DFT (PBEsol) run on Pd6Si2Ge (space group P-6, No. 174) finished: density of states within about 0.2 eV of the Fermi level = 0.210 states/eV per atom